CoMnSe2 [P-4m2, #115] by r2SCAN+rVV10 => B/G 1.58, vl 2.90 km/s, vt 1.70 km/s, average sound velocity 1.88 km/s, Debye temperature (ΘD) 200 K, κL,min 0.45 W m⁻¹ K⁻¹
ordered Mg0.5Hg0.5Br2 [R-3m, #166] by r2SCAN+rVV10 => V/N 28.1 A^3/atom
Ca3NiAl3Sn2 [P-62m, #189] by r²SCAN => Ni quadrupolar coupling magnitude 13.1 MHz, highest-frequency Ni NQR line 6.53 MHz, Vzz at the Al nucleus -1.58 ×10²¹ V/m², asymmetry parameter of the electric field gradient at Al 0.02, Al quadrupolar coupling magnitude 5.61 MHz, highest-frequency Al NQR line 1.68 MHz
Ba2ZnAl4Ge3 [P-4m2, #115] by r²SCAN => Vzz at the Ba nucleus -2.00 ×10²¹ V/m², asymmetry parameter of the electric field gradient at Ba 0.18, Ba quadrupolar coupling magnitude 11.4 MHz, highest-frequency Ba NQR line 5.75 MHz, Vzz at the Zn nucleus -4.89 ×10²¹ V/m², asymmetry parameter of the electric field gradient at Zn 0.00
Ni2TiIn [Fm-3m, #225] by r²SCAN => DOS at EF 0.87 per eV per atom
Hf2Mn4Al3C3 [C2/c] by r²SCAN => maximum ρλ over the transport axes 34.7 ×10⁻¹⁶ Ω m², transport spin polarization 2 %
TiMo5Ga2 [P-4m2, #115] by r²SCAN => DOS at EF 0.55 per eV per atom
ScFeRh2Sb2 [Pmn2_1, #31] by r²SCAN => dNN(Fe–Rh) 2.52 angstrom, dNN(Rh–Sb) 2.61 angstrom, dNN(Sc–Rh) 2.70 angstrom